Simulation summary

Formula & Space group & Case & Functional & Remark & Result \\
\hline
C at the Σ9 (114)[1-10] symmetric tilt grain boundary in fcc Cu & - & 0.92 solute atoms per nm² & r²SCAN & this method missed its lab check; a lower structure may exist & energy change on moving the solute from its most stable bulk Cu site to the most stable segregation site (negative if bound) -0.54 eV \\
Zn and Ta co-doped wurtzite GaN (4.17% and 2.08% of cation sites, respectively) & - & cell relaxed to zero stress, single Ga$_{45}$Zn$_{2}$TaN$_{48}$ SQS, lowest-energy polarization inversion path found with no imposed uniformity, 48 f.u. & r2SCAN+rVV10 & - & average volume per cation in the transition-state structure 23.36 Å3; saddle-point c/a ratio 1.647; calculated band gap E$_{g}$ (at the transition state) 2.03 eV \\
Mg$_{3}$Pd & P6$_{3}$cm & crystal structure from r2SCAN & PBEsol + Boltzmann transport with a constant relaxation time & the same calculation in r2SCAN missed its lab check on Hall coefficients for a constant mean free path & low-field Hall coefficient R$_{0}$ for H ∥ a at T = 295 K 1.82 ×10⁻¹⁰ m³/C; normal Hall coefficient at 295 K in a weak magnetic field parallel to c (negative for n-type conduction) -0.197 ×10⁻¹⁰ m³/C; orientation-averaged normal Hall coefficient at 295 K (low field, negative for n-type conduction) 1.15 ×10⁻¹⁰ m³/C \\
gaseous B(OEt) & - & name: ethoxoboron & binary-encounter-Bethe (BEB) theory on Hartree-Fock orbitals with an ωB97M-V threshold & not checked against measurements & total electron impact ionisation cross-section at 70 eV 8.23 Å²; total electron impact ionisation cross-section at 100 eV 8.12 Å²; total electron impact ionisation cross-section at 200 eV 6.56 Å²; total electron impact ionisation cross-section at 500 eV 3.91 Å²; total electron impact ionisation cross-section at 1000 eV 2.38 Å² \\
clean Ru(0001) & - & AlCl3 adsorbed on a full inhibitor layer of aniline (bound by aniline → C6H6N* + ½ H2; 1.9 per nm²), less one molecule per cell,, supercell area of 1.57 nm² & r2SCAN+rVV10 & - & nearest-neighbor distance from the molecule's Cl to surface Ru 2.49 angstrom; nearest-neighbor distance from the molecule's Al to surface Ru 2.46 angstrom; elevation of the precursor's Al above the highest non-hydrogen atom of the undisturbed layer 0.0 angstrom; sum of the Bader net atomic charges over the adsorbed molecule -0.04 e \\
single niobium adatom on suspended monolayer MoSe$_{2}$ (1H polytype) without defects & - & - & r2SCAN+rVV10 & not checked against measurements; assumes that the spin changes freely; a lower state that displaces an atom of the sheet isn't counted & out-of-plane migration barrier through the layer, starting at the deepest site 1.71 eV \\
amorphous HfO$_{2}$ surface bearing 6.7 OH groups per nm² & - & reaction C3H9Si* + H2O → C3H10OSi + H* at a full inhibitor layer of (diethylamino)trimethylsilane (bound by SiMe3(NEt2) + H* → SiC3H9* + C4H11N; 2.5 per nm²), supercell area of 1.19 nm² & HSE06-D3(BJ)//r2SCAN+rVV10 & r2SCAN+rVV10 missed its lab check on layers' densities and losses; one patch of a glass that a learned potential made & transition-state energy relative to the adsorbed state 2.02 eV; ΔE‡ relative to the separated reactants 1.24 eV; reaction energy before product desorption, relative to the separated reactants -0.33 eV; E(separated products) − E(separated reactants) 0.56 eV; E$_{des}$ of the gaseous product 0.89 eV \\
amorphous phase of In-Ga-Zn-O with 1:3:6 cation stoichiometry & - & Zn atom (bonded to 4 O at 1.83 to 2.10 Å), undefected host, quenched structure no. 4 & LAK on r2SCAN geometries & such values missed their lab check; a learned potential made the glass & ⁶⁷Zn quadrupole coupling C_Q (eQV_zz/h) -27.8 MHz \\
gas-phase reaction GaH2(OiPr) → GaH2 + OiPr & - & - & a collision-limit estimate on CCSD(T)//PBE0-D3(BJ) & not checked against measurements & maximum possible log10 k∞ at 200 °C, k∞ in s⁻¹ -26.9; maximum possible log10 k∞ at 300 °C, k∞ in s⁻¹ -19.0; maximum possible log10 k∞ at 400 °C, k∞ in s⁻¹ -13.4 \\
clean Au(111) & - & ordered monolayer of the thiol C7H8S (R-SH → RS* + ½ H2, R = benzyl), surface density 3.92 molecules per nm², 2 in each cell & BEEF-vdW on rev-vdW-DF2 geometries & this kind of calculation missed its lab check; without the metal adatoms that real thiolates bind; such changes were mostly too negative; without the herringbone reconstruction & coating-induced work function change -1.06 eV \\
H⁺ fragment ion production via e⁻ + N$_{2}$H$_{2}$ → N$_{2}$H + H⁺ + 2e⁻ in the gas phase & - & parent molecule: diazene & ωB97M-V//ωB97X-D3(BJ) & - & thermodynamic energy threshold E$_{thr}$ at 0 K 16.09 eV \\
amorphous InGaZnO4 (cooled at 3 K/ps) & - & O atom (bonded to 1 In and 2 Ga; 2.85 Å from the defect) at an O vacancy (charge 0; the missing O was bonded to 2 In, 1 Ga and 1 Zn; nearest metals Zn at 1.5 Å, In at 1.9 Å, Ga at 2.1 Å, In at 3.0 Å and Ga at 3.6 Å) & r²SCAN & not checked against measurements; a learned potential made the glass; includes a lasting rearrangement of the glass; with the core hole its sign may differ & O 1s XPS binding energy shift (initial-state approximation) referenced to the mean of all O sites in the defect-free film 0.40 eV; O 1s BE shift (initial state only, same atom, defective minus pristine) 0.19 eV \\
isolated Rh atom on a suspended pristine 1T-HfSe$_{2}$ monolayer & - & - & RPBE on r2SCAN+rVV10 geometries & not checked against measurements; may not be converged & E$_{b}$ for penetration through the sheet, from the landing site 1.46 eV \\
4H-SiC(0001) with bilayer steps and an adsorbed H layer & - & reaction NH2(g) + H* → NH3(g) (abstraction by a radical) at a surface C atom at a step's edge, surface supercell of 2.62 nm² & r2SCAN+rVV10 & not checked against measurements & ΔE$_{ads}$ before reaction (negative if bound) -0.22 eV; E(separated products) − E(separated reactants) -0.40 eV; product-complex energy relative to the separated reactants (products adsorbed, not yet desorbed) -0.65 eV; desorption energy of the gas-phase product 0.25 eV \\
sapphire (Al$_{2}$O$_{3}$) & - & palladium at the aluminum position, charge -3, atom: Pd with 3 O at 2.10 Å, part of the defect & r2SCAN ΔSCF & such values missed their lab check, which had only other elements & Pd 3d core-level binding energy shift relative to substitutional Pd on the Al site in charge state +1 -9.93 eV; initial-state term of ΔE$_{B}$(Pd 3d) (reference: Pd on the Al site, defect charge +1) -10.99 eV; final-state relaxation contribution to the Pd 3d BE shift (reference: Pd on the Al sublattice at charge +1) 1.06 eV \\
a shorted capacitor of tetragonal (P4mm) KNbO3 (001) between SrO-ended SrRuO3(001) electrodes & - & 17 cation planes thick, ending in NbO2, cubic perovskite SrRuO3 strained to fit the film, abrupt single-domain model & LDA on r2SCAN+rVV10 geometries & not checked against measurements; carriers spilled into the film in r2SCAN+rVV10, so barriers and fields reflect a pinned band edge, not the interface & out-of-plane electric field E$_{film}$ (negative if opposed to the polarization P) -1.6 MV/cm \\
a shorted capacitor of wurtzite AlN (0001) between Ti-ended TiC(111) electrodes & - & 8 cation planes thick, rock-salt TiC strained to fit the film, abrupt single-domain model & PBEsol with a finer k-mesh on r2SCAN+rVV10 geometries & the same calculation in HSE06 missed its lab check & electron injection barrier at the electrode from which the polarization points away 1.72 eV; n-type Schottky barrier with polarisation pointing towards the interface 2.45 eV; φ$_{Bp}$ at the interface where P points from the electrode into the film 2.52 eV; hole Schottky barrier height with polarization pointing toward the interface 1.80 eV \\
(NH$_{2}$ + H)/AlN(10-10) (one Al-NH$_{2}$ bond per top Al, one N-H bond per top N) & - & N atom (in H4HfN2; bonded to 2 H and Hf; accepting an H bond from N; one of 2 alike) of the adsorbed product of the step N-H* + N-Hf(NH2)3* → (N)2Hf(NH2)2* + NH3 (earlier: HfCl4 binds at N-H and loses Cl as HCl, then NH3 replaces the grafted group's Cl with NH2, releasing HCl (three times)), 1.08 nm⁻² coverage & r2SCAN on r2SCAN+rVV10 geometries & the product may have lower forms & N Bader charge (ground state) -1.41 e; N Bader charge (core-hole state, incl. hole charge) -1.29 e; Bader electrons gained by the adsorbate upon core-hole creation (overestimates the charge transfer) 0.25 \\
layer of adsorbed N(CH$_{3}$)$_{2}$ on Mo/Si-terminated tetragonal MoSi$_{2}$(110) & - & A = 1.25 nm² & rev-vdW-DF2 & the surface itself rearranges; a forced packing, past saturation & work function at a coverage of 7.2 per nm² 3.10 eV; adsorbate Bader charge, averaged over the adlayer, at 7.2 adsorbates/nm² -0.62 e \\
hydrogen-terminated Si(001)-2×1 surface, in-plane strain −3.0% (positive = tensile) & - & reaction Sn (second layer) + Si (top layer) → Sn (top layer) + Si (second layer) (direct exchange between the top two layers; the two bonded atoms swap places directly, with no adatom or vacancy to help), surface supercell of 2.22 nm² & rev-vdW-DF2//r2SCAN+rVV10 & not checked against measurements & energy barrier 2.12 eV; reverse reaction barrier 2.21 eV \\
the aqueous reaction H2O2 + GeF(OH)3 → HF + Ge(OH)3(OOH) & - & undissociated molecules at 1 mol/L in pure water, no explicit solvent & ωB97M-V/SMD//B3LYP-D4 & checked against only a few measurements; the continuum hydrates HF too weakly & reaction free energy at 25 °C 43.3 kJ/mol; change in electronic energy on reaction 40.0 kJ/mol \\
gaseous Hdmap & - & name: 1-dimethylamino-2-propanol & PBE0-D3(BJ)//ωB97X-D3(BJ) & - & IP_vert 8.55 eV; adiabatic ionization energy (AIE) 7.37 eV \\
the aqueous equilibrium [TaCl2(OH)3(H2O)] ⇌ [TaCl2(OH)4]⁻ + H⁺ & - & - & ωB97M-V/C-PCM//B3LYP-D4 with no outer waters and a literature proton hydration energy & the same calculation in ωB97M-V/SMD missed its lab check & acid ionization constant (pK_a) at 25 °C -3.0 \\
H⁻ formation from gaseous SnH$_{3}$Cl by electron-induced ion-pair dissociation, leaving SnH$_{2}$Cl⁺ & - & - & PBE0-D3(BJ)//ωB97X-D3(BJ) & not checked against measurements & thermodynamic energy threshold E$_{thr}$ at 0 K 10.30 eV \\